initially bare Si(111), with adatoms and rest atoms (2×2), after adsorbing 7.8 HF per nm², removal of one surface atom as SiF4(g), 1.53 nm² cell by HSE06//r2SCAN+rVV10 (remark: not checked against measurements; a rebuilt layer, which a real surface needn't reach; an upper bound) → energy cost of removal at the easiest site found, with any ligands abstracted from the surface 0.79 eV
HF-covered 4H-SiC(11-20) (7.5 HF per nm², starting from the bare surface), removal of one surface atom as SiF4(g), cell area 1.07 nm² by HSE06//r2SCAN+rVV10 (remark: not checked against measurements; an upper bound) → energy cost of removal at the easiest site found, with any ligands abstracted from the surface 9.60 eV
α-quartz SiO2(0001) carrying 9.7 F/nm², where 0.7 O/nm² were each replaced by 2 F, removal of one surface atom as SiF4(g), cell area 1.44 nm² by HSE06//r2SCAN+rVV10 (remark: not checked against measurements; an upper bound) → energy cost of removal at the easiest site found, with any ligands abstracted from the surface 2.35 eV
initially bare Si0.5Ge0.5(100), with buckled dimers (p(2×2)), after adsorbing 3.3 Cl per nm², removal of one surface atom as SiCl(g), 1.23 nm² cell by rev-vdW-DF2//r2SCAN+rVV10 (remark: not checked against measurements; an upper bound; one random arrangement of the alloy) → energy cost of removal at the easiest site found, with any ligands abstracted from the surface 4.45 eV
initially bare cubic TaN(100), after adsorbing 15.6 H per nm², removal of one surface atom as NH3(g), 0.77 nm² cell by rev-vdW-DF2//r2SCAN+rVV10 (remark: not checked against measurements; a rebuilt layer, which a real surface needn't reach; an upper bound; r2SCAN+rVV10's magnetism here may be an artefact; the slab may be too thin; the starting surface has a lower form) → energy cost of removal at the easiest site found, with any ligands abstracted from the surface 5.43 eV
partially Br-exchanged AlN(10-10) (6.5 OH per nm² replaced by Br), originally with one OH on each top Al and one H on each top N, removal of one surface atom as AlBr3(g), cell area 0.93 nm² by rev-vdW-DF2//r2SCAN+rVV10 (remark: not checked against measurements; an upper bound; the starting surface has a lower form) → energy cost of removal at the easiest site found, with any ligands abstracted from the surface 4.17 eV
Ag(100) slab, initially bare, with O surface coverage of 12.0 atoms per square nanometre, removal of one surface atom as AgO(g), cell area 1.33 nm² by r2SCAN+rVV10 (remark: not checked against measurements; a rebuilt layer, which a real surface needn't reach; an upper bound) → energy cost of removal at the easiest site found, with any ligands abstracted from the surface 4.79 eV
diamond(100)-(2×1), with one H on each dimer atom, after replacing 7.9 H per nm² by Br, removal of one surface atom as CBr(g), cell area 1.01 nm² by HSE06//r2SCAN+rVV10 (remark: not checked against measurements; an upper bound) → energy cost of removal at the easiest site found, with any ligands abstracted from the surface 9.11 eV
β-phase Si3N4(0001) with 6.0 OH and 6.0 NH per nm² and 0.7 HF per nm² adsorbed on it, removal of one surface atom as NH3(g), cell area 1.50 nm² by r2SCAN+rVV10 (remark: not checked against measurements; an upper bound; the starting surface has a lower form) → energy cost of removal at the easiest site found, with any ligands abstracted from the surface 4.93 eV
(2×1) Ge(100) with H on every dimer atom, one each, plus 1.6 adsorbed HF per nm², removal of one surface atom as GeF2(g), cell area 1.28 nm² by RPBE//r2SCAN+rVV10 (remark: not checked against measurements; a rebuilt layer, which a real surface needn't reach; an upper bound) → energy cost of removal at the easiest site found, with any ligands abstracted from the surface 1.18 eV
OH/H-terminated GaN(10-10) (OH on every top Ga, H on every top N) with 4.1 HF nm⁻² adsorbed, removal of one surface atom as GaF3(g), cell area 0.99 nm² by HSE06//r2SCAN+rVV10 (remark: not checked against measurements; a rebuilt layer, which a real surface needn't reach; an upper bound) → energy cost of removal at the easiest site found, with any ligands abstracted from the surface 5.42 eV
initially bare Ru(0001), after adsorbing 11.9 I per nm², removal of one surface atom as RuI4(g), 0.76 nm² cell by RPBE//r2SCAN+rVV10 (remark: not checked against measurements; a rebuilt layer, which a real surface needn't reach; an upper bound) → energy cost of removal at the easiest site found, with any ligands abstracted from the surface -1.54 eV
InP(110) surface carrying 1.4 adsorbed iodine atoms per nm², with no adsorbates beforehand, removal of one surface atom as InI(g), cell area 1.47 nm² by HSE06//r2SCAN+rVV10 (remark: not checked against measurements; an upper bound) → energy cost of removal at the easiest site found, with any ligands abstracted from the surface 2.36 eV
Au(111) slab, initially bare, with O surface coverage of 13.7 atoms per square nanometre, removal of one surface atom as Au(g), cell area 0.87 nm² by r2SCAN+rVV10 (remark: not checked against measurements; a rebuilt layer, which a real surface needn't reach; an upper bound) → energy cost of removal at the easiest site found, with any ligands abstracted from the surface 4.50 eV
initially bare amorphous Al2O3, after adsorbing 7.2 HCl per nm², removal of one surface atom as H2O(g), 1.11 nm² cell by rev-vdW-DF2//r2SCAN+rVV10 (remark: not checked against measurements; a rebuilt layer, which a real surface needn't reach; an upper bound; one patch of a glass that a learned potential made) → energy cost of removal at the easiest site found, with any ligands abstracted from the surface 1.06 eV
Rh(100) slab, initially bare, with F surface coverage of 13.9 atoms per square nanometre, removal of one surface atom as Rh(g), cell area 1.15 nm² by RPBE//r2SCAN+rVV10 (remark: not checked against measurements; an upper bound) → energy cost of removal at the easiest site found, with any ligands abstracted from the surface 5.13 eV
initially bare tetragonal SrTiO3(001), TiO2-ended, after adsorbing 5.0 HBr per nm², removal of one surface atom as H2O(g), 1.21 nm² cell by RPBE//r2SCAN+rVV10 (remark: not checked against measurements; a rebuilt layer, which a real surface needn't reach; an upper bound) → energy cost of removal at the easiest site found, with any ligands abstracted from the surface 0.63 eV
initially clean rutile GeO2(110) with 3.7 adsorbed HF molecules per nm², removal of one surface atom as GeF4(g), cell area 1.07 nm² by HSE06//r2SCAN+rVV10 (remark: not checked against measurements; an upper bound; sensitive to the slab's thickness) → energy cost of removal at the easiest site found, with any ligands abstracted from the surface 5.01 eV